DFT results

According to PBEsol + spin-orbit coupling, Hf2Ag [I4/mmm] has a resistivity at 300 K (a) of 21 μΩ cm and a resistivity at 300 K (c) of 19 μΩ cm.

At the PBEsol level, Fe7Co [Immm] shows a resistivity at 300 K (a) of 8.0 μΩ cm, a resistivity at 300 K (b) of 7.6 μΩ cm and a resistivity at 300 K (c) of 9.7 μΩ cm.

According to PBEsol, ScMnPt6 [P4/mmm] has a resistivity at 300 K (a) of 14 μΩ cm and a resistivity at 300 K (c) of 18 μΩ cm.

At the PBEsol + spin-orbit coupling level, HfZrC2 [P4/mmm] shows a resistivity at 300 K (a) of 16 μΩ cm and a resistivity at 300 K (c) of 16 μΩ cm.

According to PBEsol, MnPd6Sb [P4/mmm] has a resistivity at 300 K (a) of 25 μΩ cm, a resistivity at 300 K (b) of 30 μΩ cm and a resistivity at 300 K (c) of 33 μΩ cm.

At the r²SCAN level, LaCoAl4 [Pmma] shows a resistivity at 300 K (a) of 67 μΩ cm, a resistivity at 300 K (b) of 71 μΩ cm and a resistivity at 300 K (c) of 47 μΩ cm.

At the r²SCAN level, ThIrSi3 [I4mm] shows a resistivity at 300 K (a) of 34 μΩ cm and a resistivity at 300 K (c) of 68 μΩ cm.

According to r²SCAN, Zr6ON [R-3] has a resistivity at 300 K (a) of 74 μΩ cm and a resistivity at 300 K (c) of 49 μΩ cm.

At the r²SCAN level, Ti2ZnC MAX phase shows a resistivity at 300 K (a) of 21 μΩ cm and a resistivity at 300 K (c) of 99 μΩ cm.

At the r²SCAN level, HfNi2Si2 [I4/mmm] shows a resistivity at 300 K (a) of 15 μΩ cm and a resistivity at 300 K (c) of 8.3 μΩ cm.

At the PBEsol + spin-orbit coupling level, Ta2Ge [I4/mcm] shows a resistivity at 300 K (a) of 94 μΩ cm and a resistivity at 300 K (c) of 62 μΩ cm. As measured, Ta2Ge (phase not stated) has a resistivity of 330 μΩ cm (298 K).

According to PBEsol + spin-orbit coupling, Sc2Ga2Te [R-3m] has a resistivity at 300 K (a) of 24 μΩ cm and a resistivity at 300 K (c) of 25 μΩ cm.

At the PBEsol + spin-orbit coupling level, BaIrIn2 [Cmcm] shows a resistivity at 300 K (a) of 30 μΩ cm, a resistivity at 300 K (b) of 89 μΩ cm and a resistivity at 300 K (c) of 56 μΩ cm.

At the r²SCAN level, Ho2Pd2Pb [P4/mbm] shows a resistivity at 300 K (a) of 34 μΩ cm and a resistivity at 300 K (c) of 19 μΩ cm.

According to r²SCAN, Y2AgS [Cmcm] has a resistivity at 300 K (a) of 31 μΩ cm, a resistivity at 300 K (b) of 110 μΩ cm and a resistivity at 300 K (c) of 32 μΩ cm.

At the r²SCAN level, BaAl2Si2 [Cmcm] shows a resistivity at 300 K (a) of 54 μΩ cm, a resistivity at 300 K (b) of 47 μΩ cm and a resistivity at 300 K (c) of 110 μΩ cm.

At the r²SCAN level, Nb3Se2 [I4/mmm] shows a resistivity at 300 K (a) of 19 μΩ cm and a resistivity at 300 K (c) of 400 μΩ cm.

At the r²SCAN level, Rh2CuB [Cmcm] shows a resistivity at 300 K (a) of 9.3 μΩ cm, a resistivity at 300 K (b) of 23 μΩ cm and a resistivity at 300 K (c) of 14 μΩ cm.

At the PBEsol + spin-orbit coupling level, Ca2Pt3Zn [R-3m] shows a resistivity at 300 K (a) of 24 μΩ cm and a resistivity at 300 K (c) of 12 μΩ cm.

According to PBEsol + spin-orbit coupling, Ba5Al5Pb [P-6m2] has a resistivity at 300 K (a) of 110 μΩ cm and a resistivity at 300 K (c) of 87 μΩ cm.

According to r²SCAN, Sc2Rh5ZnB2 [P4/mbm] has a resistivity at 300 K (a) of 42 μΩ cm and a resistivity at 300 K (c) of 27 μΩ cm.

According to r²SCAN, MgPdAu2 [P4/mmm] has a resistivity at 300 K (a) of 3.9 μΩ cm and a resistivity at 300 K (c) of 9.4 μΩ cm.

At the PBEsol + spin-orbit coupling level, BaTaS3 [P6_3/mmc] shows a resistivity at 300 K (a) of 200 μΩ cm and a resistivity at 300 K (c) of 58 μΩ cm.

According to r²SCAN, SrPtGe3 [I4mm] has a resistivity at 300 K (a) of 20 μΩ cm and a resistivity at 300 K (c) of 28 μΩ cm.